{"compound": "[Hf(HPO4)(OH)3(H2O)2]- in aqueous media", "system": "distorted octahedral, singlet, ligand bound by 1 phosphoryl O, protonated at phosphoryl O; ligand, in any protonation state: phosphate", "method": "B3LYP-D4/C-PCM with no outer waters", "bond length from Hf to the ligand's phosphoryl O [Å]": 2.109, "shortest hafnium–hydroxide bond length [Å]": 2.013, "greatest hafnium–oxygen distance to coordinated OH⁻ [Å]": 2.022, "shortest Hf–O(water) distance [Å]": 2.320, "longest Hf–OH2 bond length [Å]": 2.334}